## orthorhombic SO2 (P2_12_12_1, #19), +4.5% shear strain between [001] and [010]
TASK results
computed direct gap Eg,dir: 3.835 eV

## orthorhombic KGeO2H (Cmcm, #63)
B3PW91 results
computed direct gap Eg,dir: 5.303 eV

## orthorhombic Sr2Mg3O5 (Immm, #71)
HISS results
computed direct gap Eg,dir: 4.230 eV

## Mg2Zn2S3Te (P3m1)
DFT-HSE06 results
computed direct gap Eg,dir: 1.123 eV